Calculated properties

Formula & Symmetry & Theory & Result \\
\hline
AgMn2TlTe4 & I-42m & SevenNet-l3i5 (machine-learned potential) & VRH shear modulus G 9.53 GPa; E$_{VRH}$ 26.59 GPa; Poisson's ratio (Voigt–Reuss–Hill average) 0.395; polycrystalline longitudinal elastic wave velocity v$_{l}$ 3.096 km/s; aggregate shear-wave velocity V$_{S}$ 1.291 km/s; Debye temperature from elastic constants 134.4 K \\
tetragonal Zr$_{2}$Ge & I4/mcm & MACE-MPA-0 (machine-learned potential) & VRH shear modulus G 74.23 GPa; E$_{VRH}$ 183.1 GPa; elastic tensor component C$_{11}$ 202.7 GPa; elastic tensor component C$_{12}$ 71.77 GPa; elastic tensor component C$_{13}$ 73.78 GPa; elastic tensor component C$_{33}$ 186.8 GPa \\
orthorhombic CdIn$_{2}$GeSb$_{2}$As$_{2}$ & Fmm2 & DFT-LDA & VRH shear modulus G 25.13 GPa; E$_{VRH}$ 65.27 GPa; ω$_{max}$(Γ) of the simulation cell 234.2 cm⁻¹; formation energy referenced to the I$\bar{4}$2m phases of CdIn$_{2}$GeAs$_{4}$ and CdIn$_{2}$GeSb$_{4}$ 22.21 meV atom⁻¹; Poisson's ratio (Voigt–Reuss–Hill average) 0.299; polycrystalline longitudinal elastic wave velocity v$_{l}$ 3.883 km/s \\
tetragonal TaV$_{2}$C$_{3}$ & P4/nmm & PET-OMat-S (machine-learned potential) & VRH shear modulus G 187.3 GPa; E$_{VRH}$ 460.2 GPa; elastic tensor component C$_{11}$ 528.5 GPa; elastic tensor component C$_{12}$ 190.1 GPa; elastic tensor component C$_{13}$ 130.8 GPa; elastic tensor component C$_{33}$ 581.8 GPa \\
tetragonal La$_{3}$YO$_{4}$F$_{4}$ & I4mm & SevenNet-l3i5+D3(BJ) (machine-learned potential) & VRH shear modulus G 43.57 GPa; E$_{VRH}$ 115.3 GPa; ω$_{max}$(Γ) of the simulation cell 551.3 cm⁻¹; formation energy referenced to the P4/nmm phases of YOF and LaOF 11.22 meV atom⁻¹; Poisson's ratio (Voigt–Reuss–Hill average) 0.323; polycrystalline longitudinal elastic wave velocity v$_{l}$ 5.367 km/s \\
tetragonal Sc$_{2}$TiRh$_{3}$ & P4/mmm & PET-OMat-S (machine-learned potential) & VRH shear modulus G 40.77 GPa; E$_{VRH}$ 111.7 GPa; elastic tensor component C$_{11}$ 184.0 GPa; elastic tensor component C$_{12}$ 120.2 GPa; elastic tensor component C$_{13}$ 127.7 GPa; elastic tensor component C$_{33}$ 172.1 GPa \\
monoclinic Ge$_{2}$TeS$_{2}$ & Cc & PET-MAD-S 1.6 (machine-learned potential) & VRH shear modulus G 5.49 GPa; E$_{VRH}$ 13.57 GPa; Poisson's ratio (Voigt–Reuss–Hill average) 0.236; polycrystalline longitudinal elastic wave velocity v$_{l}$ 2.245 km/s; aggregate shear-wave velocity V$_{S}$ 1.320 km/s; Debye temperature from elastic constants 132.5 K \\
HfZrGe & P4/nmm & MACE-MPA-0 (machine-learned potential) & VRH shear modulus G 61.80 GPa; E$_{VRH}$ 157.0 GPa; elastic tensor component C$_{11}$ 159.7 GPa; elastic tensor component C$_{12}$ 105.4 GPa; elastic tensor component C$_{13}$ 69.17 GPa; elastic tensor component C$_{33}$ 220.0 GPa \\
cubic WMnNiAl & F$\bar{4}$3m & MACE-MPA-0 (machine-learned potential) & VRH shear modulus G 49.03 GPa; E$_{VRH}$ 135.3 GPa; elastic tensor component C$_{11}$ 218.3 GPa; elastic tensor component C$_{12}$ 172.5 GPa; elastic tensor component C$_{44}$ 81.10 GPa; Poisson's ratio (Voigt–Reuss–Hill average) 0.380 \\
tetragonal Mg$_{2}$PtAg & P4/mmm & PET-OMAD-S (machine-learned potential) & VRH shear modulus G 34.66 GPa; E$_{VRH}$ 91.74 GPa; elastic tensor component C$_{11}$ 124.9 GPa; elastic tensor component C$_{12}$ 62.42 GPa; elastic tensor component C$_{13}$ 78.42 GPa; elastic tensor component C$_{33}$ 94.84 GPa \\
tetragonal ZrVAl$_{2}$ & I4/mmm & PET-MAD-S 1.6 (machine-learned potential) & VRH shear modulus G 35.20 GPa; E$_{VRH}$ 96.48 GPa; elastic tensor component C$_{11}$ 142.9 GPa; elastic tensor component C$_{12}$ 137.0 GPa; elastic tensor component C$_{13}$ 89.36 GPa; elastic tensor component C$_{33}$ 198.4 GPa \\
monoclinic YInSc$_{2}$Ga$_{2}$N$_{6}$ & Cm & PET-OMat-S (machine-learned potential) & VRH shear modulus G 45.44 GPa; E$_{VRH}$ 116.7 GPa; Poisson's ratio (Voigt–Reuss–Hill average) 0.284; polycrystalline longitudinal elastic wave velocity v$_{l}$ 5.207 km/s; aggregate shear-wave velocity V$_{S}$ 2.858 km/s; Debye temperature from elastic constants 404.8 K \\